Task: estimate the HSE06 result for Ba3CeSn2O9 (barium cerium tin oxide) (space group P-3m1).
Answer: computed least direct gap 3.99 eV, computed band gap with spin-orbit coupling 3.98 eV and computed least direct gap with spin-orbit coupling 3.98 eV

Q: What does HSE06 give for CaB4Se7 (space group Pmn21)?
A: The computed least direct gap is 3.18 eV and the computed band gap with spin-orbit coupling is 3.06 eV.

Q: What does HSE06 give for RaSi(PO4)2 (space group C2/m)?
A: The computed least direct gap is 7.08 eV, the computed band gap with spin-orbit coupling is 7.03 eV and the computed least direct gap with spin-orbit coupling is 7.09 eV.

Task: estimate the HSE06 result for TlTiSbO6 (space group P312).
Answer: computed least direct gap 3.20 eV, computed band gap with spin-orbit coupling 2.95 eV and computed least direct gap with spin-orbit coupling 3.22 eV

Q: What does HSE06 give for 2H-CrS2 (space group P63/mmc)?
A: The computed least direct gap is 1.13 eV.

Q: What does HSE06 give for SrBe2H6 (space group C2/m)?
A: The computed least direct gap is 4.85 eV and the computed band gap with spin-orbit coupling is 4.17 eV.

Q: What does HSE06 give for CaV2O6 (calcium vanadium oxide) (space group Pmn21)?
A: The computed least direct gap is 4.01 eV and the computed band gap with spin-orbit coupling is 3.95 eV.

Q: What does r2SCAN+rVV10 give for TlCuZrTe3 (space group P21/m)?
A: The computed least direct gap is 0.36 eV and the computed band gap with spin-orbit coupling is 0.09 eV.

Q: What does HSE06 give for Na3ScNp2S6 (sodium scandium neptunium sulfide) (space group C2/m)?
A: The computed least direct gap is 1.66 eV.

Task: estimate the r2SCAN+rVV10 result for C7H9Cl2GaN (space group C2/m).
Answer: computed least direct gap 3.36 eV

Q: What does HSE06 give for Ni3(PO4)2 (space group P21/c)?
A: The computed least direct gap is 4.71 eV.

Task: estimate the HSE06 result for MgReF6 (magnesium rhenium fluoride) (space group R-3).
Answer: computed least direct gap 5.74 eV

Task: estimate the GW (G₀W₀@r2SCAN) result for Al5O3N3 (space group Pmm2).
Answer: computed least direct gap 6.39 eV, quasiparticle weight at valence top 0.78 and quasiparticle weight at conduction bottom 0.85

Task: estimate the HSE06 result for Np2O(PO4)2 (space group Cmce).
Answer: computed least direct gap 3.43 eV

Q: What does r2SCAN give for Rb3TlIn2O6 (rubidium thallium indium oxide) (space group C2/m)?
A: The computed least direct gap is 2.12 eV and the computed band gap with spin-orbit coupling is 2.03 eV.

Q: What does HSE06 give for CuAmOTe (space group P4/nmm)?
A: The computed least direct gap is 0.29 eV.